First-principles data

According to PBEsol, orthorhombic Fe8InGaAl6 (Fmmm, #69) has a density of 6.878 g/cc, an average distance from each atom to its closest neighbor of 2.465 angstrom, a cell parameter a of 5.765 angstrom, a unit-cell parameter b of 8.159 angstrom, a unit-cell edge length c of 16.28 angstrom and an average bond length from Ga to its 8 closest atoms of 2.493 angstrom. At the PBEsol level, Ni(Fe) in L12 FePd3 (25% Ni) shows a cell parameter a of 3.816 angstrom, a mean distance between the dopant and its 12 nearest neighbours of 2.699 angstrom and a ΔV_atom/V_atom of -0.814 %. According to PBEsol, tetragonal Y5Sc4Rh4(1 1 0) (I4/m, #87) (8.3 Å film) has a N(E) within ~0.2 eV of EF of 1.350 states/eV per atom. At the MS0 level, Hg(Al) in CsCl-type FeAl (25% Hg) shows a total spin magnetic moment of the cell of 9.687 Bohr magnetons and a largest local magnetic moment (spin contribution) of 2.538 Bohr magnetons. According to PBEsol, N(i)[0] in hexagonal BaCeN2 (P63/mmc, #194) (32-atom cell, from the pure elements) has a formation energy of 0.37 eV. At the PBEsol level, S(B) in tetragonal Mn2FeB2 (P4/mbm, #127) (12.5% S) shows a N(E) within ~0.4 eV of EF of 0.843 states/eV per atom, a spin polarisation near the Fermi level of 11.66 %, a total spin magnetic moment of the cell of 18.14 Bohr magnetons and a largest local magnetic moment (spin contribution) of 1.666 Bohr magnetons. According to PET-MAD-S 1.6 (machine-learned potential), rhombohedral LiYPo2 (R-3m, #166) has a bulk elastic modulus of 33 GPa. At the r2SCAN level, Cd(Zn) in trigonal FeZn2Al6 (P31m, #157) (1 in 12) shows a cell parameter a of 7.111 angstrom, a unit-cell edge length c of 3.032 angstrom, a mean distance between the dopant and its 11 nearest neighbours of 2.824 angstrom and a ΔV_atom/V_atom of 1.119 %. According to HSE06, Zr(Ti) (12-fold site) in tetragonal Ti3B2 (P4/mbm, #127) (1 in 18) has a N(E) within ~0.4 eV of EF of 0.708 states/eV per atom. At the MACE-MPA-0 (machine-learned potential) level, Mg substituting for Y in perovskite YTiO3 (Pnma) (1 in 8) shows an energy of substitution of 1.25 eV. At the r2SCAN level, the (11-20) surface of BaSrPBr (R3m) (9.0 Å film) shows an ionization potential (IP) of 3.26 eV. According to HLE16, ferropseudobrookite (FeTi2O5) has a largest local magnetic moment (spin contribution) of 3.692 Bohr magnetons. At the r2SCAN level, V(Te)[0] (site 2 of 2) in orthorhombic PdTe2 (Pnma, #62) (24-atom cell) shows a N(E) within ~0.4 eV of EF of 0.477 states/eV per atom. According to PBEsol, Cu(i)[0] in monoclinic Au7CuIn2Sb2 (C2/m, #12) (24-atom cell, from the pure elements) (remark: doubtful: the cells may differ in a second way, such as a distortion that only some of them made, so their differences needn't come from the stated change) has a formation energy of 0.36 eV. At the r²SCAN+rVV10 level, tetragonal ZrTaIr2 (P4/mmm, #123) shows a N(E) within ~0.4 eV of EF of 0.669 states/eV per atom. At the EV93 level, a sheet of CaSb2O4 (C2/m) (1 layer) shows a CBM depth below vacuum of 1.42 eV.